Calculated properties

Compound	Space group	System	Theory	Remark	Result
orthorhombic Fe3Co2PtNi6	Pmm2	neutral iron on the platinum site (FePt), 48-atom cell	r2SCAN+rVV10	-	mean density of states in a window of roughly ±0.4 eV centred on EF 0.551 states/eV per atom; spin polarisation of the electronic states near the Fermi level -50.57 %; total magnetic moment per cell 71.63 Bohr magnetons; maximum atom-resolved spin moment 3.196 Bohr magnetons
tetragonal La2AsTe	P4/mmm	(110) face, 15.6 Å film	r2SCAN+SOC	-	WF 2.8 eV
hexagonal Fe3Co7	P-6m2	ruthenium at the iron position (RuFe) (site 1 of 2), 11.1% Ru	r2SCAN-L	-	mean density of states in a window of roughly ±0.4 eV centred on EF 1.049 states/eV per atom; spin polarisation of the electronic states near the Fermi level -61.26 %; total magnetic moment per cell 55.92 Bohr magnetons; maximum atom-resolved spin moment 2.614 Bohr magnetons
Cs3TaO4	I-42m	(100) surface, 9.2 Å film	HSE06	-	E_vac − E_VBM 5.2 eV
MnCo2Al4	R-3m	neutral Co-on-Mn antisite, 42-atom cell, from the pure elements	r²SCAN	-	defect formation energy 0.2 eV
monoclinic Ga6Al2NP7	Cm	neutral aluminum vacancy (VAl) (site 2 of 2), 48-atom cell, from the pure elements	r2SCAN+D3(BJ)	-	defect formation energy 5.2 eV
monoclinic Ti5AlSb2	C2/c	neutral titanium on the aluminum site (TiAl), 32-atom cell, from the pure elements	HSE06	doubtful: it includes the strain energy of another functional's geometry	defect formation energy 2.1 eV
YIrSn	Pnma	(001) surface, 15.9 Å film	HSE12s	doubtful: it includes the strain energy of another functional's geometry	γ_surf 1.5 J m⁻²
MoSi2-type Ti2Pd	-	lanthanum at the titanium position (LaTi), 25% La	r²SCAN	-	lattice parameter along the a axis 3.154 Å; c 11.51 Å; mean dopant–neighbour distance over the 14 closest atoms 3.194 Å; atomic volume change ΔΩ/Ω0 19.77 %
trigonal BeCdZnTe3	P3m1	neutral tellurium on the zinc site (TeZn), 24-atom cell, from the pure elements	HSE06	-	defect formation energy 3.1 eV
MgSnFeF6	C2	neutral O interstitial, 27-atom cell	r2SCAN+rVV10	-	total magnetic moment per cell 14 Bohr magnetons; maximum atom-resolved spin moment 4.011 Bohr magnetons
Mg2ZrPt3	P-3m1	Cd substituting for Mg (site 3 of 3), 1 in 12	SevenNet-l3i5 (machine-learned potential)	-	energy of substitution 0.6 eV